Simulation summary

Task: estimate the DFT (PBEsol) result for the Co-Cu compound Co3Cu (space group P-6m2, hexagonal).
Answer: density of states within about 0.4 eV of the Fermi level 0.973 states/eV per atom, spin polarisation near the Fermi level -50.36 % and largest spin moment on one atom 1.619 μB

Task: estimate the r²SCAN+SOC result for the (100) surface of Np (space group P4/nmm) (4.6 Å film) (remark: doubtful: it includes the strain energy of another functional's geometry).
Answer: surface energy 1.91 J/m2

Task: estimate the DFT (PBEsol) result for the (100) surface of InPS2Se2 (space group C2) (5.9 Å film).
Answer: mean distance to the nearest neighbour 2.174 Å, distance between the film's outermost nuclei 5.519 Å and shortest distance between two atoms 2.049 Å

Q: What does DFT (r2SCAN) give for Sr4Al2InPbBi8 (space group Pmm2, orthorhombic)?
A: The volume is 30.6 Å³/atom.

Q: What does EAM (force field) give for Cu4Ag4Al (space group Cm)?
A: The shear modulus (Hill average) is 34.29 GPa, the Young's modulus (Hill average) is 93.81 GPa, the highest zone-centre vibration of the computed cell is 251.9 cm⁻¹, the Poisson's ratio (Hill average) is 0.368, the longitudinal speed of sound in a polycrystal is 4.337 km/s and the transverse speed of sound in a polycrystal is 1.982 km/s.

Task: estimate the SOGGA result for Cu substituting for W in WP2 (space group Cmc21) (1 in 12).
Answer: density of states within about 0.4 eV of the Fermi level 0.221 states/eV per atom

Task: estimate the DFT (r2SCAN) result for Hf incorporated on the Cu sublattice (HfCu) in Cu-Al compound Cu2Al3 (space group P-3m1, trigonal) (1 of 12 replaced).
Answer: lattice constant a 4.181 Å, lattice constant c 5.052 Å, mean distance from the doped site to its 11 nearest neighbours 2.707 Å and change in volume per atom 5.160 %

Q: What does r²SCAN+D3(BJ)-ATM give for Sn incorporated on the Ga sublattice (SnGa) in rhenium gallium silicide (ReGaSi) (space group P4/nmm, tetragonal) (1 of 16 replaced)?
A: The theoretical widest gap near the Fermi level is 0.269 eV and the theoretical gap between filled and empty levels is 0.000 eV.

Q: What does DFT (PBEsol) give for a neutral Te vacancy in BaPdTe (space group P63/mmc) (24-atom cell, from the pure elements)?
A: The formation energy is 4.01 eV.

Q: What does DFT (PBEsol) give for the (101) surface of Rh-Co-Ni-Al compound RhCo2Ni2Al5 (space group P4/mmm, tetragonal) (5.6 Å slab)?
A: The mean distance to the nearest neighbour is 2.400 Å, the distance between the film's outermost nuclei is 5.284 Å and the shortest distance between two atoms is 2.358 Å.

Q: What does HISS give for neutral Sn on the Rh site (SnRh) in Ba-Rh-Ir-Sn compound BaRhIrSn2 (space group P4/nmm, tetragonal) (periodic cell with 30 atoms)?
A: The density of states within about 0.4 eV of the Fermi level is 0.468 states/eV per atom.

Task: estimate the hybrid DFT (HSE06) result for HfTi3V2Ta4C10 (space group Pm, monoclinic).
Answer: theoretical band gap 0.00 eV

Task: estimate the r²SCAN-L result for Hf substituting for Zr (8-fold site) in Zr5Ga3 (space group P63/mcm) (1 in 20) (remark: doubtful: it includes the strain energy of another functional's geometry).
Answer: substitution energy 0.09 eV

Task: estimate the HSE06+D3(BJ) result for a nanosheet of W2ReS3Se3 (space group Cm, monoclinic) (1-layer).
Answer: density of states within about 0.2 eV of the Fermi level 0.172 states/eV per atom

Task: estimate the DFT (PBEsol) result for the (100) surface of Ba-Mg-Ga compound BaMg2Ga6 (space group Immm, orthorhombic) (4.3 Å slab).
Answer: surface energy 0.73 J/m2

Task: estimate the PET-MAD-S 1.6+D3(BJ) (machine-learned potential) result for Al3In2As2Sb3 (space group Cm, monoclinic).
Answer: volume 28.5 Å³/atom

Q: What does MS0 give for a neutral As vacancy (site 3 of 4) in InAl5As6 (space group R3) (24-atom cell) (remark: doubtful)?
A: The theoretical widest gap near the Fermi level is 0.726 eV.

Task: estimate the hybrid DFT (HSE06) result for the (11-20) surface of Hf-Pd-Ni-Al compound HfPdNiAl (space group P-6m2, hexagonal) (6.2 Å slab).
Answer: theoretical band gap 0.00 eV

Task: estimate the rVV10 result for neutral Mo on the S site (MoS) (site 3 of 6) in TaMoS3Se (space group P3m1, trigonal) (vs. pure elements, 36 atoms/cell).
Answer: formation energy 4.10 eV

Q: What does hybrid DFT (HSE06) give for the Mn-Co-Ni compound Mn4Co3Ni (space group Fmm2, orthorhombic)?
A: The theoretical band gap is 0.00 eV.

Task: estimate the hybrid DFT (HSE06) result for a slab model of the (11-20) surface of Sr-Ag-Cu compound SrAgCu (approximately 11 Å thick, with Cd on the outermost Ag sites) (remark: doubtful).
Answer: density of states within about 0.2 eV of the Fermi level 0.397 states/eV per atom

Task: estimate the DFT (r2SCAN) result for the (001) surface of La-Pt-Al compound LaPtAl (space group Pnma, orthorhombic) (11.7 Å slab).
Answer: work function 2.75 eV

Q: What does DFT (r2SCAN) give for Zn incorporated on the Bi sublattice (ZnBi) in cesium lanthanum bismuth selenide (Cs2LaBiSe4) (space group P2/m, monoclinic) (1 of 4 replaced)?
A: The net spin moment of the cell is 0.997 μB and the largest spin moment on one atom is 0.208 μB.

Task: estimate the DFT (PBEsol) result for a neutral O vacancy (VO) (2-fold site) in barium thallium chromium oxide (BaTl2Cr2O8) (space group R-3m, rhombohedral) (vs. pure elements, 26 atoms/cell).
Answer: formation energy 4.20 eV

Task: estimate the TASK result for Li incorporated on the Zn sublattice (LiZn) in Zn2Sn2P3Sb (space group C2, monoclinic) (25% Li substitution).
Answer: theoretical widest gap near the Fermi level 1.183 eV and theoretical gap between filled and empty levels 0.000 eV

Task: estimate the r²SCAN+D3(BJ)-ATM result for Se incorporated on the S sublattice (SeS) (site 1 of 3) in wurtzite-stannite copper zinc silicon sulfide (1 of 16 replaced).
Answer: theoretical widest gap near the Fermi level 1.767 eV and theoretical gap between filled and empty levels 1.767 eV
Measurements on undoped Cu2ZnSiS4 (orthorhombic, wurtzite-derived, Pmn21) find a band gap of 3.04 eV.

Task: estimate the vdW-DF-cx result for Ag incorporated on the Rh sublattice (AgRh) in Rh-Al compound RhAl5 (space group I4/mcm, tetragonal) (12.5% Ag substitution).
Answer: density of states within about 0.4 eV of the Fermi level 0.320 states/eV per atom

Q: What does DFT (r2SCAN) give for the (010) surface of La-Pd-In compound La2PdIn2 (space group C2/m, monoclinic) (6.0 Å slab)?
A: The density of states within about 0.2 eV of the Fermi level is 0.730 states/eV per atom.

Task: estimate the hybrid DFT (HSE06) result for the (10-11) surface of Rh-Ag-Sn compound Rh2AgSn4 (space group R-3m, rhombohedral) (10.9 Å slab) (remark: doubtful: it includes the strain energy of another functional's geometry).
Answer: surface energy 0.92 J/m2

Task: estimate the DFT-LDA result for the (10-10) surface of Sc-Rh-In compound Sc3Rh2In3 (space group P-62m, hexagonal) (6.4 Å slab).
Answer: density of states within about 0.2 eV of the Fermi level 0.922 states/eV per atom

Task: estimate the hybrid DFT (HSE06) result for the La-Ir-Rh-Ga compound La2IrRh3Ga4 (space group C222, orthorhombic).
Answer: density of states within about 0.4 eV of the Fermi level 0.410 states/eV per atom

Q: What does MACE-MPA-0 (machine-learned potential) give for strontium calcium niobium oxide (SrCaNb2O6) (space group I-42m, tetragonal) (remark: without LO-TO splitting)?
A: The highest zone-center phonon frequency is 656 cm-1.